{"formula": "Si", "case": "Ge–C complex (Ge(Si)–C(i)), charge +1, Cs symmetry, local vibrational mode: the highest of 2", "xc": "DFT-r2SCAN", "wave number within the harmonic approximation [cm-1]": 879, "vibrational wavenumber in the harmonic approximation using a cell with 64 sites and a single k point [cm-1]": 881, "vibrational frequency in the harmonic approximation with the defect's C labelled as ¹³C rather than ¹²C [cm-1]": 853, "harmonic wavenumber for ²⁸Si → ³⁰Si substitution at a site 1.77 Å from the C atom of the defect [cm-1]": 874}
{"formula": "addition reaction VOCl3 + SiH4 → V(SiH3)(OH)Cl3 in the gas phase", "xc": "CCSD(T)//ωB97X-D3(BJ)", "remark": "not checked against measurements; a species has a lower, rearranged form", "enthalpy of reaction at 298 K [kJ/mol]": 95.0}
{"formula": "RuAl grain boundary (CsCl prototype, asymmetric tilt, rotation axis [110], rotation angle 70.5°, GB planes (0 0 1)/(-2 2 1))", "xc": "PBEsol + Landauer transport", "remark": "the same calculation in r2SCAN missed its lab check on pure metals' clean boundaries; without spin, though a magnetic state lies lower", "specific resistance [fΩ m²]": 1.67, "average electron reflection coefficient, incident from the (0 0 1) grain [%]": 67.8, "average electron reflection coefficient, incident from the (-2 2 1) grain [%]": 70.0, "Landauer–Büttiker conductance per unit area [×10¹⁵ S/m²]": 0.4125}
{"formula": "amorphous Ga-Zn-O with Ga:Zn = 2:1", "case": "O atom (bonded to 2 Ga and 1 Zn; 2.91 Å from the defect) (the higher in coupling of 2 such) at an O vacancy (charge 0; the missing O was bonded to 3 Ga; nearest metals Ga at 1.6 Å, Ga at 1.7 Å, Ga at 2.4 Å, Ga at 2.8 Å and Zn at 3.1 Å)", "xc": "LAK on r2SCAN geometries", "remark": "such values missed their lab check; a learned potential made the glass; includes a lasting rearrangement of the glass", "oxygen-17 quadrupolar coupling C_Q [MHz]": 5.23}
{"formula": "Mo5Si3", "sg": "I4/mcm", "case": "Cl on Si's site, the 8h Si site", "xc": "PBEsol + defect scattering theory", "remark": "not checked against measurements", "direction-averaged residual resistivity per atomic percent in the dilute limit [μΩ cm per at.%]": 28.2}
{"formula": "Cu/1H-MoS2 free-standing monolayer with two adjacent top-face S monovacancies (one Cu atom)", "xc": "rev-vdW-DF2 on r2SCAN+rVV10 geometries", "remark": "not checked against measurements", "penetration barrier from above, relative to the landing site [eV]": 3.81, "ΔE‡ for upward passage through the sheet, relative to the landing site on the lower face [eV]": 2.80}
{"formula": "gaseous MoCpCl(CO)2", "case": "name: dicarbonylchloro(cyclopentadienyl)molybdenum", "xc": "ωB97M-V//ωB97X-D3(BJ)", "remark": "not checked against measurements; a ground state's spin is unsure", "VIE [eV]": 7.44, "first adiabatic ionization energy [eV]": 7.02, "vertical electron affinity [eV]": 1.77, "adiabatic electron affinity (AEA) [eV]": 2.12}
{"formula": "amorphous In-Ga-Zn oxide (In:Ga:Zn = 1:3:6)", "case": "O atom (bonded to 1 In, 1 Ga and 2 Zn; 3.79 Å from the defect) at interstitial H (charge -1; as H on metal; nearest metals Ga at 1.6 Å, Zn at 1.9 Å, Ga at 2.5 Å, Zn at 3.2 Å and Zn at 3.5 Å)", "xc": "LAK on r2SCAN geometries", "remark": "such values missed their lab check; a learned potential made the glass; usually not the lowest form at this charge; the sign means little, as η is near 1", "oxygen-17 quadrupolar coupling C_Q [MHz]": -2.31}
{"formula": "hydroxylated α-Al2O3(0001), with 15.3 bridging OH per nm²", "case": "reaction O-H* + Si(nPr)Cl3 → O-Si(nPr)Cl2* + HCl (first ligand exchange), 1.37 nm² cell", "xc": "RPBE//r2SCAN+rVV10", "remark": "not checked against measurements", "energy of adsorption before reaction, with negative values for bound states [eV]": 0.33, "energy of the separated products relative to the separated reactants [eV]": 0.96, "overall reaction energy at the best site found, separated reactants to separated products [eV]": 0.79, "energy of reaction from isolated reactants to adsorbed products, before any product desorbs [eV]": 1.00, "desorption energy of the gaseous product [eV]": -0.03}
{"formula": "tetragonal LaCuAl3", "sg": "I4mm", "case": "r2SCAN structure", "xc": "r2SCAN + SOC + Boltzmann transport with a constant mean free path", "remark": "the same calculation in r2SCAN missed its lab check", "single-band carrier concentration at 295 K from the absolute value of the mean R_H [×10²² cm⁻³]": 1.48, "Hall mobility at 295 K normalized to a 1 nm mean free path [cm2/V·s]": 2.09}
{"formula": "substitutional nitrogen impurity (N_O) in amorphous In-Ga-Zn-O of composition In:Ga:Zn = 3:2:1", "case": "at an O site originally bonded to Ga at 1.87 Å, Zn at 2.04 Å, Zn at 2.09 Å, In at 2.10 Å, Fermi level at the conduction band minimum, against ½N2 and ½O2", "xc": "DFT-HSE06", "remark": "a learned potential made the glass; not checked against measurements, and a related check on crystals missed; a single hole may be bound too weakly; one site in one model", "E_f (q = 0) [eV]": 5.13}
{"formula": "amorphous Ga-Zn-O with Ga:Zn = 5:1", "case": "Ga atom (bonded to 4 O; 3.52 Å from the defect) at an O vacancy holding one H (charge +1; as H on metal; the missing O was bonded to 3 Ga; nearest metals Ga at 1.8 Å, Ga at 2.2 Å, Ga at 2.4 Å, Ga at 3.3 Å and Ga at 3.5 Å)", "xc": "DFT-r2SCAN", "remark": "not checked against measurements; a learned potential made the glass; without the cell's charged background, about 0.2 eV higher per unit of positive charge; with the core hole its sign may differ", "initial-state chemical shift of the Ga 1s binding energy from its mean in the defect-free film [eV]": 0.39, "initial-state gallium 1s core-electron binding energy minus that of the same atom without the defect [eV]": 0.07}
{"formula": "TiCl4 on clean TaC(100)", "case": "coverage 0.78 per nm², intact", "xc": "rev-vdW-DF2", "remark": "the same calculation in r2SCAN+rVV10 missed its lab check", "E_ads (negative for stable adsorption) [eV]": -4.24}
{"formula": "a-InGaZnO4 at a low density of 5.53 g/cm³", "case": "O atom (neighbours Ga at 1.84 Å (which has 4 O), Zn at 1.96 Å (4 O), In at 2.04 Å (4 O); 2.08 Å from the defect) at an O vacancy (charge +1; the missing O was bonded to 2 In and 1 Ga; nearest metals In at 2.0 Å, In at 2.2 Å, Ga at 2.8 Å, Zn at 3.8 Å and Zn at 4.0 Å)", "xc": "DFT-r2SCAN", "remark": "a learned potential made the glass; this form is never the stable one in HSE06", "s-orbital spin population in the atom's PAW sphere [electrons]": 0.005, "p contribution to the atom's net spin in its projector augmented-wave (PAW) sphere [electrons]": 0.046}
{"formula": "clean NiSi(010) (Pnma setting, b the shortest axis)", "case": "Si atom (in C3H9Si; bonded to 3 C, and to Si of the surface) of reacted SiMe3Cl (split into C3H9Si (on Si) and Cl (on Si)), coverage 0.89 per nm²", "xc": "r2SCAN ΔSCF on r2SCAN+rVV10 geometries", "remark": "not checked against measurements; the thin slab distorts; the surface is metastable, as it has a lower form; other products may be lower", "BE(Si 2p3/2) + Φ(adsorbate-free surface) − BE(Si 2p3/2, Si bonded to 3 C and Cl in SiMe3Cl gas) [eV]": -2.77, "initial-state part of the Si 2p3/2 shift (relative to Si bonded to 3 C and Cl in gaseous SiMe3Cl, after adding the adsorbate-free surface's work function) [eV]": -0.35, "final-state (screening) part of the Si 2p3/2 shift (relative to Si bonded to 3 C and Cl in gaseous SiMe3Cl, after adding the adsorbate-free surface's work function) [eV]": -2.42}
{"formula": "amorphous In-Ga-Zn-O (In:Ga:Zn = 3:1:2)", "case": "In atom (bonded to 5 O; to 6 O without the defect; 2.35 Å from the defect) at an O vacancy (charge +2; the missing O was bonded to 3 In and 1 Zn; nearest metals In at 2.4 Å, In at 2.4 Å, In at 2.4 Å, Zn at 2.9 Å and In at 3.2 Å)", "xc": "DFT-r2SCAN", "remark": "not checked against measurements; a learned potential made the glass; without the cell's charged background, about 0.2 eV higher per unit of positive charge; with the core hole its sign may differ", "initial-state chemical shift of the In 1s binding energy from its mean in the defect-free film [eV]": 0.38, "initial-state indium 1s core-electron binding energy minus that of the same atom without the defect [eV]": 0.46}
{"formula": "the aqueous cleavage of the Si-Si bond of Si(SiH3)F2-SiH3 (a cluster model of silicon) by HF2⁻ with NH4⁺", "case": "3 further explicit waters, etchant at 1 mol/L, its parts already together, associative path", "xc": "LC-ωPBE-D3(BJ)/SMD//B3LYP-D4", "remark": "this method missed its lab check; the change with temperature is unreliable; rough, as its top isn't a saddle; B3LYP-D4 and ωB97M-V disagree, so the saddle may be misplaced", "log10 k (Eyring, per bond, k in s⁻¹, 80 °C, 1 M preassociated etchant)": -1.2}
{"formula": "Mo(110), with half a layer of O in threefold hollows (2×1)", "case": "surface Mo atom (bonded to 2 O, H and 10 Mo; 1.1 Å below the adsorbate-free surface's top heavy atom) beside reacted HF (split into F (on Mo) and H (on Mo)), coverage 0.89 per nm²", "xc": "r2SCAN+rVV10", "remark": "other products may be lower", "shortest Mo–O bond length [Å]": 2.03, "longest Mo–O bond length [Å]": 2.05, "Mo–H bond length [Å]": 2.04, "minimum Mo–Mo bond length [Å]": 2.67, "longest Mo-Mo bond distance [Å]": 3.16}
{"formula": "gaseous GeCl3(acac)⁻", "case": "doublet, anion of: (acetylacetonato)trichlorogermane", "xc": "ωB97X-D3(BJ)", "Hirshfeld atomic charge of Ge [e]": 0.46, "minimum Hirshfeld charge on a single Cl atom [e]": -0.32, "highest Hirshfeld charge on any Cl atom [e]": -0.23, "q_Hirshfeld(acac) [e]": -0.68, "Hirshfeld spin population on the Ge atom": 0.02, "lowest Hirshfeld spin population on a single Cl atom": 0.00}
{"formula": "one Rh adatom on Rh(111) with substitutional Cr at x = 0.25 in the first atomic layer", "xc": "transition-state theory on RPBE with PBEsol's prefactor", "remark": "not checked against measurements; the program warned about an electronic state; the added element's arrangement is assumed", "k_hop per path along the easiest direction (T = 25 °C) [s⁻¹]": 26000, "k_hop per path along the easiest direction (T = 100 °C) [s⁻¹]": 1e+06, "k_hop per path along the easiest direction (T = 250 °C) [s⁻¹]": 6.4e+07, "k_hop per path along the easiest direction (T = 400 °C) [s⁻¹]": 6.5e+08}
{"formula": "monoclinic ZrO2", "case": "Sn-on-Zr substitution (SnZr), charge 0, atom: O with 3 Zr at 2.12 to 2.23 Å and 1 Sn at 2.42 Å, 2.4 Å from the defect", "xc": "DFT-r2SCAN", "ground-state Bader charge of O [e]": -1.34, "O Bader charge variation ΔQ with respect to the perfect lattice [e]": 0.02}
{"formula": "gas-phase dissociative ionization e⁻ + C2HF3 → CHF=CF + F⁺ + 2 e⁻", "case": "parent molecule: trifluoroethylene", "xc": "CCSD(T)//ωB97X-D3(BJ)", "thermochemical reaction threshold ΔE(0 K) [eV]": 22.78}
{"formula": "hexagonal Be", "sg": "P63/mmc", "case": "extrinsic-type stacking fault on the (0001) plane", "xc": "RPBE on r2SCAN geometries", "remark": "not checked against measurements", "fault energy per unit area [mJ/m²]": 797}
{"formula": "Ru (0001), bare", "case": "reaction Hf(OtBu)4 → C16H35HfO4* + H* (by C-H scission; Hf(OtBu)4 = tetrakis(tert-butoxo)hafnium) at a full inhibitor layer of (dimethylamino)trimethylsilane (bound by SiMe3(NMe2) → SiC5H14N* + ½ H2; 1.9 per nm²), 1.57 nm² cell, gas at 10 Pa", "xc": "transition-state theory on optB88-vdW//r2SCAN+rVV10", "remark": "not checked against measurements; an unconfirmed saddle; the inhibitors move aside, over an unknown barrier; with estimated vibrations", "Arrhenius activation energy E_a with the adsorbed state as initial state, T = 250 °C [eV]": 0.79, "log10 of the first-order rate constant for reaction of the adsorbed species, in s⁻¹, at 250 °C": 3.7, "log10 of the back-reaction rate constant in s⁻¹ at 250 °C": 5.9, "log10 of the reaction probability at 250 °C": -10.5}
{"formula": "α-cristobalite SiO2(101) with 4.9 single silanols per nm²", "case": "N atom (in C6H19AlN3; bonded to 2 C and Al) of reacted Al(NMe2)3 (turned into C6H19AlN3 (with H from the slab, on O)), coverage 0.61 per nm²", "xc": "PBEsol ΔSCF on r2SCAN+rVV10 geometries", "remark": "not checked against measurements; other products may be lower", "E_b(N 1s) − E_b(1s of N bonded to 2 C and Al in gaseous Al(NMe2)3) [eV]": -0.19}
{"formula": "amorphous In-Ga-O with In:Ga = 2:1", "case": "O atom (bonded to 2 In and 1 Ga; 3.72 Å from the defect) at an O vacancy holding two H (charge +2; as one H on metal and a hydroxyl; the missing O was bonded to 3 In and 1 Ga; nearest metals In at 2.1 Å, Ga at 2.1 Å, In at 2.4 Å, In at 2.6 Å and In at 3.3 Å)", "xc": "HSE06 on r2SCAN geometries", "remark": "such values missed their lab check; a learned potential made the glass", "oxygen-17 quadrupolar coupling C_Q [MHz]": 5.47}
{"formula": "dissociative electron attachment to gas-phase Ge(O)H yielding GeH⁻ + O", "xc": "PBE0-D3(BJ)//ωB97X-D3(BJ)", "remark": "not checked against measurements", "thermochemical reaction threshold ΔE(0 K) [eV]": 3.25}
{"formula": "interstitial O near the interface of amorphous Al2O3 on amorphous InGaZn4O7", "case": "0.3 Å into the amorphous Al2O3 from interface 2, bonded to 1 Al + 1 O at charge 0, bonded to 2 Al + 1 Ga at charge -2", "xc": "DFT-HSE06", "remark": "one site in one model; not converged with the cell's size; this method missed its lab check", "defect effective U parameter centered on charge state -1 [eV]": -0.41}
{"formula": "monoclinic CuAl", "sg": "C2/m", "case": "(111) slab, outer planes as cut: Al2/Cu/AlCu/Cu at depths of 0.0/0.8/1.1/1.4 Å, axes: 12.1 × 4.1 × 6.9 Å", "xc": "optB88-vdW//rev-vdW-DF2", "remark": "not checked against measurements", "electron work function [eV]": 4.5}
{"formula": "InP", "case": "H interstitial (H(i)), net spin 1 μB at charge 0 and 0 μB at charge -1, in a metastable form at charge 0", "xc": "HSE06 + one-dimensional multiphonon theory", "remark": "one charge is never the lowest (negative U); from an extrapolated curve; other routes probably dominate; such values missed their lab check badly, and real capture can be far faster", "hole capture cross-section σ_p at 300 K via direct multiphonon emission, defect charge q = -1 before capture [cm²]": 9.1e-15, "hole capture cross-section σ_p at 150 K via direct multiphonon emission, defect charge q = -1 before capture [cm²]": 1.7e-14, "hole capture cross-section σ_p at 450 K via direct multiphonon emission, defect charge q = -1 before capture [cm²]": 5.9e-15, "direct multiphonon rate coefficient for hole capture at T = 300 K into the defect with initial charge q = -1 [cm³/s]": 1.3e-07, "activation energy of the hole capture cross section near 300 K for charge state -1 [eV]": -0.03}
{"formula": "Si on the Zr sublattice at the 180° domain boundary on (100) in polar orthorhombic ZrO2 (Pca2_1, No. 29)", "case": "with the tetragonal pattern kept and the polar layers in register, charge 0, defect at (0, 0, 0) of the non-polar parent's cell, one defect per 51 Å² of wall", "xc": "r2SCAN+rVV10", "remark": "not checked against measurements; the defect partly reverses its neighbours; the two domains differ here, though by symmetry they shouldn't; the wall slides freely from some places; the fixed cell favours places midway through a step", "defect-to-DW binding energy (positive means attraction) [eV]": 0.414}
{"formula": "amorphous In-Zn oxide (In:Zn = 2:1)", "case": "In atom (bonded to 6 O and 1 H; to 6 O without the defect; 2.10 Å from the defect) at interstitial H (charge -1; as H on metal; nearest metals In at 1.8 Å, In at 2.1 Å, In at 2.7 Å, Zn at 3.1 Å and Zn at 3.4 Å)", "xc": "LAK on r2SCAN geometries", "remark": "such values missed their lab check, which had only other elements; a learned potential made the glass; usually not the lowest form at this charge", "¹¹⁵In quadrupolar coupling constant C_Q [MHz]": 161}